We ran r2SCAN on a V_O–2H complex near the a-Al<sub>2</sub>O<sub>3</sub>/β-Ga<sub>2</sub>O<sub>3</sub>(-201) interface (β-Ga<sub>2</sub>O<sub>3</sub>, d = 3.3 Å from interface 1) (remark: one site in one model; its depth differs with its charge; this method missed its lab check) and found that its r(Ga-H) at charge +2 is 1.596 Å, its Ga-H stretch harmonic vibrational frequency in the +2 charge state is 1765 cm-1, its anharmonically corrected Ga-H stretching frequency, q = +2 is 1714 cm-1, its harmonic ω(Ga-D) at charge state +2 is 1258 cm-1 and its Ga-D local vibrational mode (LVM) frequency with anharmonic correction, charge state +2 is 1231 cm-1.

We ran r2SCAN on a Ga dangling bond with three As back-bonds plus an added H atom near the interface between Al<sub>2</sub>O<sub>3</sub> and In<sub>0.5</sub>Ga<sub>0.5</sub>As(110) (d = 1.1 Å into In<sub>0.5</sub>Ga<sub>0.5</sub>As, measured from interface 1 (Al<sub>2</sub>O<sub>3</sub> on the upper (110) face of In<sub>0.5</sub>Ga<sub>0.5</sub>As)) (remark: one site in one model; this method missed its lab check) and found that its r(Ga-H) at charge 0 is 1.583 Å, its Ga-H stretch harmonic vibrational frequency in the 0 charge state is 1826 cm-1, its anharmonically corrected Ga-H stretching frequency, q = 0 is 1769 cm-1, its harmonic ω(Ga-D) at charge state 0 is 1301 cm-1 and its Ga-D local vibrational mode (LVM) frequency with anharmonic correction, charge state 0 is 1271 cm-1.